[binary-encounter-Bethe (BEB) theory on Hartree-Fock orbitals with an ωB97M-V threshold] gaseous ScCl2(OiPr), name: dichloro(isopropoxo)scandium (remark: not checked against measurements; Hartree-Fock's electronic state may differ from DFT's): total electron-impact ionization cross section at 100 eV = 17.9 Å², total electron-impact ionization cross section at 200 eV = 14.3 Å², total electron-impact ionization cross section at 500 eV = 8.45 Å², total electron-impact ionization cross section at 1000 eV = 5.14 Å²
[binary-encounter-Bethe (BEB) theory on Hartree-Fock orbitals with an ωB97M-V threshold] gaseous GaCl3(OMe2), name: trichloro(dimethyl ether)gallium (remark: not checked against measurements): total electron-impact ionization cross section at 100 eV = 17.8 Å², total electron-impact ionization cross section at 200 eV = 14.3 Å², total electron-impact ionization cross section at 500 eV = 8.61 Å², total electron-impact ionization cross section at 1000 eV = 5.31 Å²
[binary-encounter-Bethe (BEB) theory on Hartree-Fock orbitals with an ωB97M-V threshold] gaseous WF6(NMe3), name: hexafluoro(trimethylamine)tungsten (remark: not checked against measurements; Hartree-Fock's electronic state may differ from DFT's): total electron-impact ionization cross section at 100 eV = 17.9 Å², total electron-impact ionization cross section at 200 eV = 16.0 Å², total electron-impact ionization cross section at 500 eV = 10.3 Å², total electron-impact ionization cross section at 1000 eV = 6.51 Å²
[binary-encounter-Bethe (BEB) theory on Hartree-Fock orbitals with an ωB97M-V threshold] gaseous CH, name: methylidyne (remark: not checked against measurements): total electron-impact ionization cross section at 100 eV = 2.43 Å², total electron-impact ionization cross section at 200 eV = 1.90 Å², total electron-impact ionization cross section at 500 eV = 1.10 Å², total electron-impact ionization cross section at 1000 eV = 0.660 Å²